KCd2AlF8 in P2/m by r²SCAN shifted to the HSE06 gap => 589 nm refractive index for polarization 26° off the c-axis 1.46, principal refractive index at 589 nm (27° from a) 1.46, refractive index at 589 nm for light polarized along b 1.48
Ca7RuN6 in Pbcn by r²SCAN shifted to the HSE06 gap => a-axis refractive index at 589 nm 1.56, refractive index at 589 nm for light polarized along b 1.84, refractive index along the c axis at 589 nm 1.88